First-principles data

Crystal  Symmetry  System  Functional  Remark  Result
(100) TaNb$_{2}$Ge$_{2}$ surface  P4/mbm  6.8 Å thick film  DFT-r2SCAN  -  density of states within about 0.2 eV of the Fermi level 0.872 states/eV per atom
Ti$_{2}$Nb$_{2}$GaC$_{3}$  P6$_{3}$/mmc  -  PET-OMat-S (machine-learned potential)  -  bulk modulus 183 GPa
(101) Pd$_{3}$Al surface  I4/mcm  4.4 Å thick film  DFT-PBEsol  -  surface energy 1.7 J/m²
HfZrV$_{2}$S$_{8}$  C2/m  -  HSE06+D3(BJ)  -  magnetic moment 0.2 μB per atom
(10$\bar{1}$0) Mg$_{3}$La$_{3}$Pt$_{2}$Pd surface  P$\bar{6}$2m  19.8 Å thick film  DFT-r2SCAN  -  work function 2.7 eV
Ba$_{3}$MgY$_{3}$Se$_{8}$  R$\bar{3}$m  P$_{Se}$ defect (6-fold site), 1 of 16 replaced  OFR2  doubtful: it includes the strain energy of another functional's geometry  substitution energy 0.8 eV
La3InGe  Fmmm  Zn substituting for In, 1 in 6  DFT-r2SCAN  -  lattice constant a 7.383 Å; lattice constant b 9.624 Å; lattice constant c 16.71 Å; mean distance from the doped site to its nearest neighbour 2.752 Å; change in volume per atom -1.026 %
Ru2SiGe  P21  -  DFT-HSE06  -  density 9.345 g/cm³; mean distance to the nearest neighbour 2.398 Å; mean distance from Si to its 13 nearest neighbours 2.737 Å; mean distance from Ge to its 13 nearest neighbours 2.747 Å
(110) Sc$_{3}$RuPt$_{2}$ surface  P4/mmm  4.6 Å thick film  DFT-r2SCAN  -  mean distance to the nearest neighbour 2.625 Å; distance between the film's outermost nuclei 2.364 Å; shortest distance between two atoms 2.581 Å
NbW$_{3}$S$_{6}$Se$_{2}$  P3m1  neutral Va$_{W}$ defect (site 3 of 3), 48-site supercell, all Δμ = 0 relative to the elemental phases  HSE06+D3(BJ)  doubtful: it includes the strain energy of another functional's geometry  formation energy 6.4 eV
Sc$_{2}$Co$_{3}$Cu$_{4}$  Fmmm  -  MACE-MPA-0 (machine-learned potential)  -  formation energy -0.2 eV per atom
InGaAl4P6  P3m1  neutral Al-on-In antisite, 48-atom cell  DFT-r2SCAN  -  calculated widest gap near the Fermi level 1.632 eV; calculated gap between filled and empty levels 1.632 eV
Ba$_{3}$Ti$_{2}$S$_{7}$  I4/mmm  neutral Va$_{Ti}$ defect, 24 atoms/cell  DFT-PBEsol  -  density of states within about 0.4 eV of the Fermi level 0.626 states/eV per atom
YGa$_{3}$  R$\bar{3}$m  -  DFT-PBEsol  -  calculated band gap 0.0 eV
La6AgIn5  Cmmm  (010) surface, 8.2 Å film  vdW-DF  -  work function 2.9 eV
Y$_{7}$Ga$_{3}$N$_{2}$  P2/m  Cd$_{Ga}$ defect (16-fold site), 1 of 6 replaced  DFT-PBEsol  -  density of states within about 0.4 eV of the Fermi level 0.535 states/eV per atom
Rb$_{2}$In$_{2}$SeS$_{3}$  Pm  -  DFT-HSE06  doubtful  hole mass (harmonic mean over directions) 0.778 m_e
Mg$_{2}$NiO$_{4}$  Imma  Co$_{Ni}$ defect, 1 of 8 replaced  DFT-r2SCAN  -  net spin moment of the cell 3 μB; largest spin moment on one atom 2.234 μB
Cs$_{2}$Sr$_{2}$AsBi  P4mm  Ge$_{Bi}$ defect, 1 of 4 replaced  MACE-MPA-0+D3(BJ) (machine-learned potential)  -  substitution energy 1.4 eV
Sc$_{2}$VAsO$_{8}$  I$\bar{4}$m2  -  DFT-HSE06  -  volume 12 Å³ per atom
In4Bi3Sb  I4mm  -  DFT-PBEsol  -  density of states within about 0.4 eV of the Fermi level 0.344 states/eV per atom; energy of mixing from InBi and InSb in the P4/nmm structure 1.967 meV/atom
V4O2HF7  P1  -  DFT-r2SCAN  doubtful: two programs disagree under PBEsol  electron effective mass 5.03 electron masses
V2RhGa  I4/mmm  (100) surface, 6.2 Å film  DFT-HSE06  -  density of states within about 0.2 eV of the Fermi level 0.590 states/eV per atom
(010) MgCd$_{2}$SSe$_{2}$ surface  Cmc2$_{1}$  3.6 Å thick film  PBEsol+D3  -  electron affinity 3.6 eV